Computed values

clean Pt(111), O atom (in ClMoO2; bonded to Mo, and to Pt of the surface) of the adsorbed product of the step MoO2Cl2 → MoO2Cl* + Cl*, surface concentration Γ = 0.94 nm⁻² / r2SCAN+rVV10 (remark: the program warned about the relaxation's electronic state; the product may have lower forms) / O–Mo bond length 1.77 Å / adsorbate–surface O–Pt bond length 2.11 Å / vertical position with respect to the top non-H surface atom prior to adsorption 2.2 Å
OH-terminated anatase TiO2(001) (4.7 terminal OH nm⁻²), O atom (in ClMoO2; bonded to Mo, and to Ti of the surface) of the adsorbed product of the step O-H* + MoO2Cl2 → O-MoO2Cl* + HCl, surface concentration Γ = 0.78 nm⁻² / r2SCAN+rVV10 (remark: the real surface's full reconstruction is left out; the product may have lower forms) / O–Mo bond length 1.81 Å / adsorbate–surface O–Ti bond length 1.93 Å / vertical position with respect to the top non-H surface atom prior to adsorption 0.3 Å
a-SiO2 (4.1 OH/nm²), O atom (in Cl2MoO; bonded to Mo) of the adsorbed product of the step O-H* + O-MoOCl3* → (O)2MoOCl2* + HCl (earlier: MoOCl4 binds at O-H and loses Cl as HCl), surface concentration Γ = 0.69 nm⁻² / r2SCAN+rVV10 (remark: one small patch, and a learned potential made the glass; the surface is metastable, as it has a lower form; the product may have lower forms) / O–Mo bond length 1.66 Å / vertical position with respect to the top non-H surface atom prior to adsorption 1.7 Å
clean (010)-oriented NiSi surface (Pnma convention, b shorter than a and c), O atom (in Cl3MoO; bonded to Mo, and to Si of the surface) of reacted MoOCl4 (split into Cl3MoO (on Ni and Si) and Cl (on Si)), surface concentration Γ = 0.89 nm⁻² / r2SCAN+rVV10 (remark: the thin slab distorts; the surface is metastable, as it has a lower form; other products may be lower) / O–Mo bond length 1.88 Å / adsorbate–surface O–Si bond length 1.67 Å / vertical position with respect to the top non-H surface atom prior to adsorption 1.5 Å
clean W(110), O atom (in ClMoO2; bonded to Mo, and to 2 W of the surface) of the adsorbed product of the step MoO2Cl2 → MoO2Cl* + Cl*, surface concentration Γ = 0.88 nm⁻² / r2SCAN+rVV10 (remark: the product may have lower forms) / O–Mo bond length 1.95 Å / closest O–W contact distance to the surface 2.04 Å / O-W bond length to surface (max) 2.19 Å / vertical position with respect to the top non-H surface atom prior to adsorption 1.6 Å
amorphous HfO2 with 6.7 OH per nm², O atom (in ClMoO2; bonded to Mo, and to Hf of the surface) of the adsorbed product of the step O-H* + MoO2Cl2 → O-MoO2Cl* + HCl, coverage 0.84 per nm² / r2SCAN+rVV10 (remark: one small patch, and a learned potential made the glass; the product may have lower forms) / O–Mo bond length 1.79 Å / adsorbate–surface O–Hf bond length 2.15 Å / vertical position with respect to the top non-H surface atom prior to adsorption -0.9 Å
clean AlN(10-10), O atom (in ClMoO2; bonded to Mo) of reacted MoO2Cl2 (split into ClMoO2 (on Al and N) and Cl (on Al)), surface concentration Γ = 1.08 nm⁻² / r2SCAN+rVV10 (remark: other products may be lower) / O–Mo bond length 1.67 Å / vertical position with respect to the top non-H surface atom prior to adsorption 2.9 Å
(110) surface of GaAs with one OH group bound to each outermost gallium atom and one hydrogen atom to each outermost arsenic atom, O atom (in ClMoO2; bonded to Mo; one of 2 alike) of the adsorbed product of the step O-H* + MoO2Cl2 → O-MoO2Cl* + HCl, surface concentration Γ = 0.74 nm⁻² / r2SCAN+rVV10 (remark: the surface is metastable, as it has a lower form; the product may have lower forms) / O–Mo bond length 1.70 Å / vertical position with respect to the top non-H surface atom prior to adsorption 1.3 Å